formula & space group & case & theory & result \\
\hline
Ti5Ga4 & P63/mcm & Ge substituting for Ga (9-fold site), 1 in 16 & r2SCAN meta-GGA & substitutional energy -0.7 eV \\
CdZn3S2Se2 & P3m1 & - & PET-OMat-S+D3(BJ) (machine-learned potential) & bulk modulus 64 GPa \\
barium lanthanum tantalum oxide Ba2LaTaO6 & No. 12 & (010) slab, 9.2 Å thick & HSE06@PBE & IP 6.2 eV \\
ZrHfS2Se2 & P-3m1 & Cl substituting for S, 1 in 8 & PBE+D3(BJ) & substitutional energy -0.2 eV \\